According to ωB97X-D3(BJ), gaseous [(LiCl)2]⁻ (doublet, rearranged, anion of: lithium chloride dimer) (remark: the ion is at best metastable) has a R_Li–Li of 3.893 Å and a shortest Li–Cl distance of 2.114 Å.